First-principles data

LaCuW2O8 (P-1, No. 2) by r2SCAN shifted to the HSE06 gap -> E_onset (direct absorption, α = 1/μm) 2.86 eV, computed onset energy in excess of the band gap Eg 0.20 eV, E_onset (direct absorption, α = 10/μm) 3.28 eV, linear absorption coefficient (direct transitions, 589 nm) 0.00 per μm, ideal solar cell efficiency for a 0.5 μm thick absorber with direct absorption only 5.5 %
Y2(SO4)3 (C2/c, No. 15) by r2SCAN shifted to the HSE06 gap -> E_onset (direct absorption, α = 1/μm) 7.42 eV, computed onset energy in excess of the band gap Eg 0.04 eV, E_onset (direct absorption, α = 10/μm) 7.74 eV, linear absorption coefficient (direct transitions, 589 nm) 0.00 per μm, ideal solar cell efficiency for a 0.5 μm thick absorber with direct absorption only 0.0 %